Computed values

When Li4Zn2SiGeO8 (Pm, #6) is calculated with PBEsol, the mean Zn-site bond distance (CN = 4) is 1.971 angstrom.
When Zn2Cd3Sn3O8 (C2, #5) is calculated with r²SCAN, the mean Zn-site bond distance (CN = 4) is 2.023 angstrom.
We ran r²SCAN on Zn2STe (Cm, #8) and found that its mean Zn-site bond distance (CN = 4) is 2.498 angstrom.
When Zn2Sn2GeO8 (C2/m) is calculated with r²SCAN, the mean Zn-site bond distance (CN = 4) is 1.960 angstrom.
When MgZnGe2O4 (Pm, #6) is calculated with PBE, the mean Zn-site bond distance (CN = 4) is 2.000 angstrom.
We ran PBE on ZnSnSi2O7 (C2, #5) and found that its mean Zn-site bond distance (CN = 4) is 2.080 angstrom.
We ran PBE on Y2ZnZrO6 (P21/c, #14) and found that its mean Zn-site bond distance (CN = 4) is 2.070 angstrom.
When ZnNi2O4 spinel is calculated with PBEsol (remark: doubtful), the mean Zn-site bond distance (CN = 4) is 1.955 angstrom.